Calculated properties

Calculations on Ru(Hf) in monoclinic HfO₂ (P2₁/c) (charge +1, spin 3/2, about C1 symmetry, nucleus: Ru with 6 O at 1.87 to 2.06 Å, part of the defect and with the most spin) with DD-PBE0 on HSE06 geometries (remark: transition-metal guests' couplings missed their lab check; the orbital term is left out, and may be large) yield a ¹⁰¹Ru isotropic hyperfine constant of 68.9 MHz and a ¹⁰¹Ru uniaxial hyperfine parameter (A∥ − A_iso)/2 of -2.25 MHz.
Calculations on Ruᵢ in diamond cubic Si (charge +1, spin 1/2, about D2d symmetry, nucleus: Ru with 10 Si at 2.44 to 2.77 Å, part of the defect and with the most spin) with r2SCAN on HSE06 geometries (remark: transition-metal guests' couplings missed their lab check; the orbital term is left out, and may be large) yield a ¹⁰¹Ru isotropic hyperfine constant of 62.8 MHz and a ¹⁰¹Ru uniaxial hyperfine parameter (A∥ − A_iso)/2 of -14.8 MHz.
With HSE06 hybrid DFT, we obtain for Ru(In) in bixbyite In₂O₃ (Ia3̄) (charge +2, spin 3/2, on the In site with 6 O at a mean 2.18 Å, about S6 symmetry, nucleus: Ru with 6 O at 1.96 to 1.97 Å, part of the defect and with the most spin) (remark: transition-metal guests' couplings missed their lab check; the orbital term is left out, and may be large) a ¹⁰¹Ru isotropic hyperfine constant of 65.5 MHz and a ¹⁰¹Ru uniaxial hyperfine parameter (A∥ − A_iso)/2 of -1.39 MHz.
Calculations on Ru(Zn) in wurtzite ZnO (charge +1, spin 5/2, about C3v symmetry, nucleus: Ru with 4 O at 2.04 to 2.05 Å, part of the defect and with the most spin) with DD-PBE0 on HSE06 geometries (remark: transition-metal guests' couplings missed their lab check; the orbital term is left out, and may be large) yield a ¹⁰¹Ru isotropic hyperfine constant of 84.6 MHz and a ¹⁰¹Ru uniaxial hyperfine parameter (A∥ − A_iso)/2 of -0.03 MHz.